Computed values

ωB97M(2)//PBE0-D3(BJ) gives the gas-phase reaction WO3 → WO2 + O (remark: not checked against measurements) a reaction enthalpy at 298 K of 594.5 kJ/mol.
ωB97M-V//ωB97X-D3(BJ) predicts that the reaction of MoOCl4 with SiHCl3 to form MoO(SiCl3)Cl3 and HCl in the gas phase (remark: not checked against measurements) has a reaction enthalpy at 298 K of 26.3 kJ/mol, a Gibbs energy of reaction at 100 °C and 1 bar of 32.8 kJ/mol, a Gibbs energy of reaction at 200 °C and 1 bar of 35.2 kJ/mol, a Gibbs energy of reaction at 300 °C and 1 bar of 37.5 kJ/mol and a Gibbs energy of reaction at 400 °C and 1 bar of 40.0 kJ/mol.
PW6B95-D3(BJ)//ωB97X-D3(BJ) gives the reaction of Pt(CH2CHCH2)2 with Si2H6 to form Pt(CH2CHCH2)(SiH3) and SiH3CH2CHCH2 in the gas phase (remark: not checked against measurements) a reaction enthalpy at 298 K of 56.4 kJ/mol.
ωB97M-V//PBE0-D3(BJ) gives the gas-phase reaction Ir(allyl)(CO)2 + NH3 → Ir(NH2)(CO)2 + propene (remark: not checked against measurements) a reaction enthalpy at 298 K of 80.8 kJ/mol, a Gibbs energy of reaction at 298 K and 1 bar of 72 kJ/mol, a Gibbs energy of reaction at 500 K and 1 bar of 64 kJ/mol and a Gibbs energy of reaction at 700 K and 1 bar of 57 kJ/mol.
ωB97M(2)//PBE0-D3(BJ) predicts that the gas-phase reaction CF2CCHC(CF2)OH → CF2CCCCF2 + H2O (remark: not checked against measurements) has a reaction enthalpy at 298 K of 131.5 kJ/mol.
PW6B95-D3(BJ)//ωB97X-D3(BJ) gives the exchange reaction SnCl4(g) + SiH2I2(g) → SnCl3I(g) + SiH2ClI(g) (remark: not checked against measurements) a reaction enthalpy at 298 K of -37.2 kJ/mol.
CCSD(T)//ωB97X-D3(BJ) predicts that the homogeneous gas reaction SiHCl3 + H → SiHCl2 + HCl (abstraction by H) has a reaction enthalpy at 298 K of 31.2 kJ/mol.
ωB97M-V//PBE0-D3(BJ) predicts that the gas-phase reaction Y(OiPr)3 + H2O → Y(OH)(OiPr)2 + iPrOH (remark: not checked against measurements) has a reaction enthalpy at 298 K of 5.1 kJ/mol, a Gibbs energy of reaction at 298 K and 1 bar of -2 kJ/mol, a Gibbs energy of reaction at 500 K and 1 bar of -8 kJ/mol and a Gibbs energy of reaction at 700 K and 1 bar of -16 kJ/mol.
ωB97M-V//PBE0-D3(BJ) predicts that the gas-phase reaction Mo((CH3)3CN)2Cl2 → Mo((CH3)3CN)(NH)Cl2 + CH3C(CH2)CH3 (remark: not checked against measurements) has a reaction enthalpy at 298 K of 100.6 kJ/mol.
ωB97M-V//ωB97X-D3(BJ) predicts that the gas-phase ligand exchange WOCl4 + Si2H6 → WH(O)Cl3 + SiH3SiH2Cl (remark: not checked against measurements) has a reaction enthalpy at 298 K of -15.4 kJ/mol, a Gibbs energy of reaction at 100 °C and 1 bar of -28.0 kJ/mol, a Gibbs energy of reaction at 200 °C and 1 bar of -31.2 kJ/mol, a Gibbs energy of reaction at 300 °C and 1 bar of -34.4 kJ/mol and a Gibbs energy of reaction at 400 °C and 1 bar of -37.5 kJ/mol.
CCSD(T)//ωB97X-D3(BJ) predicts that the gas-phase abstraction SiH3N(CH3)2 + H → SiH3N(CH2)(CH3) + H2 has a reaction enthalpy at 298 K of -51.3 kJ/mol.
r2SCAN-D4//PBE0-D3(BJ) predicts that the gas-phase reaction Te(OtBu)2 → Te(OH)(OtBu) + Me2C=CH2 (remark: not checked against measurements) has a reaction enthalpy at 298 K of 71.2 kJ/mol.